First-principles data

formula; space group; method; mean density of states in a window of roughly ±0.4 eV centred on EF [states/eV per atom]
barium cuprate; P3_121, no. 152; v2-sregTM; 0.540